Calculated properties

- RbK2GdV2O8 (P-3m1, #164): DFT-r2SCAN V–O nearest-neighbor distance 1.65 angstrom, Gd–O nearest-neighbor distance 2.28 angstrom, K–O nearest-neighbor distance 2.59 angstrom, Rb–O nearest-neighbor distance 3.07 angstrom